| Formula | Symmetry | Functional | Ratio of absorption cross-section to particle volume for a small sphere suspended in water at wavelengths of 400 to 700 nm [μm²/μm³] | Ratio of absorption cross-section to particle volume for a small sphere suspended in water at wavelengths of 700 to 1350 nm [μm²/μm³] |
|---|---|---|---|---|
| TaRuPdPt | Pmmm | DFT (r2SCAN) | 8.0 | 2.9 |